Simulation summary

Formula; Symmetry; System; Theory; Remark; a_iso(²⁷Al) [MHz]; ²⁷Al dipolar hyperfine coupling b (A∥ = a_iso + 2b) [MHz]
aluminum nitride (AlN); -; Sc–Ti defect pair (ScAl–TiAl), charge 0, spin 1/2, about Cs symmetry, nucleus: Al with 4 N at 1.87 to 1.90 Å, 3.16 Å from the atom with the most spin, mean of 2 alike; r2SCAN on HSE06 geometries; the isotropic part lacks core polarization; 15.0; 1.09
alpha-Al2O3; R-3c; La on Al's site next to Mg on Al's site, charge 0, spin 1/2, about C1 symmetry, nucleus: Al with 6 O at 1.79 to 2.00 Å, 1.97 Å from the atom with the most spin; DD-PBE0 on HSE06 geometries; the isotropic part lacks core polarization; -15.5; 0.55